Task: estimate the transition-state theory on optB88-vdW//r2SCAN+rVV10 (no better than guessing on published processes) result for the initial uptake of RuO4 after the inhibitor butylamine (100 Pa; a full layer wherever it stays) on bare Ru(0001) versus amorphous SiO2 with 4.1 OH per nm² (precursor at 10 Pa) (remark: r2SCAN+rVV10 missed its lab check on sticking probabilities; first steps on ideal surfaces, not a film's selectivity; one patch of a glass that a learned potential made; the limits are for a further step that takes 1 s or no time; the slab has a lower form; this approach missed its lab check on selectivity; uptake on Ru(0001) may be too high).
Answer: lower bound on log10 of the ratio of uptake rates, Ru(0001) to SiO$_{2}$, at 150 °C 10.1, lower bound on log10 of the ratio of uptake rates, Ru(0001) to SiO$_{2}$, at 250 °C 9.0, lower bound on log10 of the ratio of uptake rates, Ru(0001) to SiO$_{2}$, at 350 °C 8.2, log10(uptake rate on Ru(0001) / uptake rate on SiO$_{2}$) at 150 °C, upper limit 22.2, log10(uptake rate on Ru(0001) / uptake rate on SiO$_{2}$) at 250 °C, upper limit 21.1 and log10(uptake rate on Ru(0001) / uptake rate on SiO$_{2}$) at 350 °C, upper limit 20.3